MoSeTe (Pm) | HSE06@PBE | computed energy band gap 1.09 eV
Nb3MoS8 (P-6m2) | TPSS | magnetization M 0.00 Bohr magnetons per atom
MnV2P2O10 (Fdd2, No. 43) | PBE+U | ΔHf -2.55 eV per atom
VRh2Sn (I4/mmm, No. 139), -0.5% (001) biaxial strain | PET-OMat-S (machine-learned potential) | ΔE vs. the undeformed cell 0.576 meV per atom | avg. in-plane stress (+ = tension) -1.190 GPa